thortveitite-type yttrium disilicate, +1.5% biaxial strain in the (100) plane, other dimensions held | PET-OMAD-S (machine-learned potential) | energy relative to the unstrained structure: 5.130 meV atom⁻¹ | mean in-plane stress (negative in compression): 4.142 GPa